Q: What does HSE give for Re2Ta2S6TeSe (space group No. 8)?
A: The E_f is -0.78 eV atom⁻¹.

Q: What does PBEsol+D3(BJ) give for AlIn3Sb2As2 (space group No. 156)?
A: The E_f is -0.06 eV atom⁻¹.

Task: estimate the GGA-PBEsol result for KCO2H (space group No. 63) (+1% (100) biaxial strain).
Answer: effective mass of electrons 1.92 m_e

Task: estimate the AM05 result for NiVSi (space group No. 189) (remark: not the ground state).
Answer: density of states within about 0.2 eV of the Fermi energy 1.042 states/eV per atom, spin polarisation near the Fermi level 10.45 % and maximum atom-resolved spin moment 0.242 Bohr magnetons